Computed values

- ZrPd<sub>2</sub>Cu in Pmmn, (1 0 0)-oriented surface, thickness t = 6.8 Å: EAM (force field) surface energy 1.7 J/m2
- MoPt<sub>5</sub> in P-62m, (10-10)-oriented surface, thickness t = 12.4 Å: r2SCAN meta-GGA surface energy 2.1 J/m2
- Mg<sub>4</sub>Au<sub>2</sub>Sn in R-3m, (0001)-oriented surface, thickness t = 7.7 Å: WC (remark: doubtful: it includes the strain energy of another functional's geometry) surface energy 0.9 J/m2
- ordered PbS<sub>0.5</sub>Se<sub>0.5</sub> in I4<sub>1</sub>/amd, (1 1 0)-oriented surface, thickness t = 8.5 Å: DFT (PBEsol) surface energy 0.3 J/m2
- Mg<sub>3</sub>Y<sub>4</sub>Bi in R-3m, (11-20)-oriented surface, thickness t = 10.6 Å: HSE06 hybrid DFT (remark: doubtful: it includes the strain energy of another functional's geometry) surface energy 0.9 J/m2
- LaRhGa in P4/nmm, (1 0 0)-oriented surface, thickness t = 4.3 Å: WC (remark: doubtful: it includes the strain energy of another functional's geometry) surface energy 1.2 J/m2
- Fe3Co2Ni in P3m1, (11-20) surface, 3.7 Å film: DFT (PBEsol) (remark: not the ground state) surface energy 2.8 J/m2
- NiCu<sub>8</sub>Ga<sub>6</sub> in R-3, (10-11)-oriented surface, thickness t = 11.0 Å: HSEsol (remark: doubtful: it includes the strain energy of another functional's geometry) surface energy 1.3 J/m2
- CdCu2GeSSe3(010) slab in Cm, No. 8, 4.0 Å film: PET-OMat-S (machine-learned potential) surface energy 0.4 J/m2
- K2SCl4Br2 in I4/m, (101) surface, 17.0 Å film: DFT (PBEsol) surface energy 0.1 J/m2
- NbPdSi in Pnma, (110) surface, 9.7 Å film: TM (remark: doubtful: it includes the strain energy of another functional's geometry) surface energy 2.7 J/m2
- CaSc<sub>2</sub>Pd<sub>2</sub> in P4/mbm, (1 0 0)-oriented surface, thickness t = 7.8 Å: optPBE-vdW (remark: doubtful: it includes the strain energy of another functional's geometry) surface energy 1.2 J/m2
- Cs<sub>2</sub>GeBr<sub>6</sub> in Fm-3m, (1 1 0)-oriented surface, thickness t = 11.3 Å: HSE06 hybrid DFT surface energy 0.1 J/m2
- Ni<sub>2</sub>CuIn in I4/mmm, (1 0 0)-oriented surface, thickness t = 7.7 Å: r2SCAN meta-GGA surface energy 1.7 J/m2
- CuIn<sub>2</sub>AsTe<sub>2</sub> in I-4m2, (1 0 0)-oriented surface, thickness t = 6.5 Å: PBEsol+D3(BJ) (remark: doubtful: it includes the strain energy of another functional's geometry) surface energy 0.8 J/m2
- VNbO<sub>4</sub> in Pbcn, (0 1 0)-oriented surface, thickness t = 17.2 Å: HSE06 hybrid DFT (remark: doubtful: it includes the strain energy of another functional's geometry) surface energy 1.4 J/m2